Computed values

Within DFT (LDA), CdI2-type HfS$_2$ (shear strain of +2.25% between the [1$\bar{1}$00] and [0001] directions) is found to have an energy relative to the unstrained structure of 0.400 meV atom⁻¹ and a shear stress component of 0.267 GPa.